First-principles data

- Mn2Co2C [P4/mmm]: DFT-r2SCAN E$_{form}$ 0.1 eV atom⁻¹
- Re$_{2}$Tc$_{5}$Os$_{2}$Ge [Amm2, no. 38]: DFT-r2SCAN incompressibility 336 GPa
- MgMn$_{2}$MoO$_{6}$ [R3, no. 146]: r2SCAN+U mass density 4.87 g/cm3
- diiron nickel tetraoxide [I2$_{1}$2$_{1}$2$_{1}$, no. 24]: r2SCAN+U incompressibility 192 GPa [experimental value: NiFe2O4 (Fd-3m): bulk modulus 198.2 GPa]
- V$_{4}$MnFe$_{2}$ [I4/mmm, no. 139]: DFT-r2SCAN mass density 6.76 g/cm3, E$_{hull}$ (compound itself excluded from the hull) 21 meV/atom, cohesion energy 4.58 eV atom⁻¹, electronic density of states at the Fermi level N(E$_{F}$) 0.65 per eV per atom
- barium cuprate [Pnma, no. 62]: r2SCAN+U mass density 5.99 g/cm3
- Pd$_{3}$Si [Pnma, no. 62], nonmagnetic calculation: DFT-r2SCAN cell volume per atom 15 Å3/atom
- Fe$_{3}$Co$_{4}$In [Im$\bar{3}$m, no. 229]: DFT-PBEsol mass density 9.01 g/cm3, E$_{hull}$ (compound itself excluded from the hull) 125 meV/atom, electronic density of states at the Fermi level N(E$_{F}$) 0.51 per eV per atom
- CuVF$_{4}$ [P2$_{1}$, no. 4]: r2SCAN+U E$_{form}$ -2.5 eV atom⁻¹
- CsRbAu$_{2}$ [R$\bar{3}$m, no. 166]: DFT-r2SCAN mass density 5.65 g/cm3, E$_{hull}$ (compound itself excluded from the hull) 67 meV/atom, cohesion energy 2.34 eV atom⁻¹
- AgTiVO$_{5}$ [Pna2$_{1}$, no. 33]: DFT-r2SCAN cell volume per atom 14 Å3/atom
- CsZr3F13 [P-3m1], (20-21) surface: DFT-r2SCAN (remark: perhaps lowered by a distortion) surface formation energy 0.3 J/m²
- CuZn$_{2}$FeO$_{4}$ [P$\bar{3}$m1, no. 164]: DFT-r2SCAN cell volume per atom 12 Å3/atom
- Ti2TaMn3Ge3 [Amm2]: DFT-r2SCAN incompressibility 132 GPa
- BaZnSb2O5 [P4mm]: DFT-r2SCAN E$_{form}$ -1.8 eV atom⁻¹
- ZrFe$_{4}$Si$_{2}$(130) surface [Pnnm, no. 58]: DFT-r2SCAN surface formation energy 2.2 J/m²